Hg2 S2 Te1 Zn1 (space group Cmc2_1), (310) slab
functional: r2SCAN+rVV10
surface formation energy: 0.4 J/m^2

Cs2 Hg3 I8 (space group Cm)
functional: r²SCAN
E_form: -0.8 eV per atom

O6 Sr3 V1 (space group P-1)
functional: r²SCAN
incompressibility: 94 GPa

Er3 Fe2 Si3 (space group Cmcm), (041) slab, no spin
functional: PBEsol
surface formation energy: 1.5 J/m^2